{"formula": "KAgF4", "sg": "I4/mcm, no. 140", "case": "neutral K vacancy (V_K), 24-atom cell, from the pure elements", "xc": "PBEsol+D3(BJ)", "remark": "doubtful: it includes the strain energy of another functional's geometry", "E_f [eV]": 7.18}
{"formula": "WMo9Ge4Si2", "sg": "P1, no. 1", "case": "neutral antisite W on the Mo sublattice (W_Mo) (site 2 of 8), 32-atom cell, from the pure elements", "xc": "HSE06 hybrid DFT", "remark": "doubtful: it includes the strain energy of another functional's geometry", "E_f [eV]": 0.48}